Computed values

1. HfZrO4 (P-4m2): MACE-MPA-0 (machine-learned potential) energy relative to the Pmmn order -0.250 meV/atom
2. NiFe (Fmmm): MEAM (force field) energy relative to the Pmmn order -14.99 meV/atom